Calculations on vanadium (V, which isn't a vacancy) on Ga's site in zinc-blende GaP (space group F-43m) with DD-RSH-CAM yield a nearest-neighbor V-P distance (charge state 0) of 2.37 Å, a V off-site displacement, q = 0 of 0.07 Å, a nearest-neighbor V-P distance (charge state -1) of 2.41 Å and a V off-site displacement, q = -1 of 0.11 Å.